Rb₃KH₄ in Pm3̄m by DFT-PBEsol → hole mass (harmonic mean over directions) 0.782 m_e, shear modulus (Hill average) 9.52 GPa, Young's modulus (Hill average) 22.95 GPa, highest zone-centre vibration of the computed cell 605.0 cm⁻¹, energy of mixing from KH and RbH in the Fm-3m structure 5.699 meV/atom, Poisson's ratio (Hill average) 0.206